DFT results

| compound | space group | functional | result |
|---|---|---|---|
| Na₂AgPdCl₆ | P1 | r2SCAN | average volume of sodium atoms by Bader partitioning 9.7 Å^3; average volume of silver atoms by Bader partitioning 18.2 Å^3; average volume of palladium atoms by Bader partitioning 14.5 Å^3; average volume of chlorine atoms by Bader partitioning 29.8 Å^3 |
| MgTiRh | P4/nmm | r2SCAN | average volume of magnesium atoms by Bader partitioning 7.4 Å^3; average volume of titanium atoms by Bader partitioning 11.7 Å^3; average volume of rhodium atoms by Bader partitioning 29.6 Å^3 |